DFT results

| Crystal | Method | Result |
|---|---|---|
| adsorbed CCHCO on Rh(211) | rev-vdW-DF2 | d_min(C–Rh), adsorbate C to surface Rh 1.98 Å; max. C-C bond length (adsorbate) 1.47 Å; d_C–H of the adsorbed species 1.10 Å; d_C–O of the adsorbed species 1.21 Å |
| CH2CCH adsorbed on Al/Rh-terminated RhAl(110) | rev-vdW-DF2 | d_min(C–Rh), adsorbate C to surface Rh 2.06 Å; d_min(C–Al), adsorbate C to surface Al 2.29 Å; length of the longest C-H bond within the adsorbed species 1.10 Å; max. C-C bond length (adsorbate) 1.41 Å |